Simulation summary

Task: estimate the RPBE//r2SCAN+rVV10 result for the removal of one surface atom as PF3(g) on initially bare InP(110), after adsorbing 2.7 F per nm² (1.47 nm² cell) (remark: not checked against measurements; a rebuilt layer, which a real surface needn't reach; an upper bound).
Answer: E_removal (easiest site found, any ligands from the surface) 0.72 eV

Task: estimate the HSE06//r2SCAN+rVV10 result for the removal of one surface atom as GeF4(g) on Ge(111) with top-site H termination (one H per top Ge atom) and 4.8 F per nm² substituted for H (1.25 nm² cell) (remark: not checked against measurements; an upper bound; its electronic state is in doubt).
Answer: E_removal (easiest site found, any ligands from the surface) 4.31 eV

Task: estimate the RPBE//r2SCAN+rVV10 result for the removal of one surface atom as TiF4(g) on fluorinated anatase TiO2(101), with 5.2 terminal F and 5.2 bridging F per nm², after adsorbing 3.4 HF per nm² (1.16 nm² cell) (remark: not checked against measurements; a rebuilt layer, which a real surface needn't reach; an upper bound).
Answer: E_removal (easiest site found, any ligands from the surface) 0.71 eV

Task: estimate the r2SCAN+rVV10 result for the removal of one surface atom as NbO2(g) on bare Nb(110) following oxygen adsorption, 4.3 × 10¹⁴ cm⁻² O added (0.92 nm² cell) (remark: not checked against measurements; an upper bound).
Answer: E_removal (easiest site found, any ligands from the surface) 9.62 eV